With rVV10, we obtain for Al2GaZr (I4/mmm) (at a pressure of 10 GPa) a lowest optical phonon at the zone centre (negative if imaginary) of 87.56 cm⁻¹. With MS2, we obtain for ZnRhTi (P-3m1) a density of states within about 0.2 eV of the Fermi level of 0.524 states/eV per atom.